{"compound": "In4Al2N3Sb3", "space_group": "P3m1", "system": "in the unit cell of In4Al2N3As3", "method": "DFT-r2SCAN", "density of states within about 0.4 eV of the Fermi energy [states/eV per atom]": 0.217}
{"compound": "Co3Ni3Ge2Si4", "space_group": "Pm", "system": "at 4 GPa", "method": "DFT-PBEsol", "remark": "doubtful: the average over energy may be far from the value at the Fermi level itself, and can even change the other way", "density of states within about 0.4 eV of the Fermi energy [states/eV per atom]": 0.530}
{"compound": "GeSi4C2", "space_group": "R3m", "system": "+1.5% (0001) biaxial strain, out-of-plane dimension fixed", "method": "DFT-r2SCAN", "density of states within about 0.4 eV of the Fermi energy [states/eV per atom]": 0.145, "ΔE vs. the undeformed cell [meV atom⁻¹]": 4.760, "direction-averaged in-plane stress σ_ip (positive for tension) [GPa]": 3.434}
{"compound": "Zr6CN4O", "space_group": "C2", "method": "DFT-HSE06", "density of states within about 0.4 eV of the Fermi energy [states/eV per atom]": 0.241}
{"compound": "HfNb3Co8Cu4", "space_group": "Pm-3m", "system": "in the unit cell of HfNb3Co8Al4", "method": "AM05", "density of states within about 0.4 eV of the Fermi energy [states/eV per atom]": 0.900}
{"compound": "Cr2AuSe4", "space_group": "Fd-3m", "method": "DFT-r2SCAN", "density of states within about 0.4 eV of the Fermi energy [states/eV per atom]": 0.338, "spin polarisation of the electronic states near the Fermi level [%]": 36.90, "polycrystalline shear modulus in the Voigt-Reuss-Hill approximation [GPa]": 19.36, "Hill Young's modulus E_H [GPa]": 53.74, "C11 [GPa]": 99.06, "C12 [GPa]": 70.55}
{"compound": "YGa12", "space_group": "Fm-3m", "method": "OFR2", "density of states within about 0.4 eV of the Fermi energy [states/eV per atom]": 0.187}
{"compound": "SrTaO3", "space_group": "I4/mcm", "method": "DFT (LDA)", "density of states within about 0.4 eV of the Fermi energy [states/eV per atom]": 0.234}
{"compound": "V8CrW3", "space_group": "C2/m", "method": "DFT (LDA)", "density of states within about 0.4 eV of the Fermi energy [states/eV per atom]": 1.166}
{"compound": "Li2CaAsP", "space_group": "Fmm2", "system": "Fmm2 ordered phase", "method": "DFT-PBEsol", "remark": "doubtful: it relaxed to a cell whose proportions differ from the given one's by over 8%", "density of states within about 0.4 eV of the Fermi energy [states/eV per atom]": 0.196, "E − E(I4mm ordering) [meV atom⁻¹]": -0.850}
{"compound": "Ba3La6CoCu2", "space_group": "P-31m", "method": "DFT-HSE06", "density of states within about 0.4 eV of the Fermi energy [states/eV per atom]": 1.361}
{"compound": "PbTa7O9", "space_group": "P4/mmm", "method": "DFT-PBEsol", "density of states within about 0.4 eV of the Fermi energy [states/eV per atom]": 0.249, "polycrystalline shear modulus in the Voigt-Reuss-Hill approximation [GPa]": 122.7, "Hill Young's modulus E_H [GPa]": 313.5, "C11 [GPa]": 539.0, "C12 [GPa]": 110.8, "C13 [GPa]": 114.2}
{"compound": "Y6Rh2Al5SnGe4", "space_group": "Amm2", "method": "DFT (LDA)", "density of states within about 0.4 eV of the Fermi energy [states/eV per atom]": 0.381}
{"compound": "Ca3Mn2CoRu3Sb6", "space_group": "F222", "method": "DFT-PBEsol", "remark": "doubtful", "density of states within about 0.4 eV of the Fermi energy [states/eV per atom]": 0.674, "spin polarisation of the electronic states near the Fermi level [%]": -12.22, "maximum local spin moment [μ_B]": 2.793}
{"compound": "CoNiAl12", "space_group": "P-1", "system": "ε_[001] = +2.4%, uniaxial", "method": "DFT-r2SCAN", "density of states within about 0.4 eV of the Fermi energy [states/eV per atom]": 0.376}
{"compound": "Rh3Ni3Ag2Al8", "space_group": "P4/mmm", "method": "DFT-r2SCAN", "density of states within about 0.4 eV of the Fermi energy [states/eV per atom]": 0.390}